DFT results

Compound; System; Theory; Working capacity [mmol/g]
ATO-type SiO2 at 264 K and 3.5 bar; 10% Kr in Ar, emptied to 0.02 bar; VASP (rev-vdW-DF2); 0.461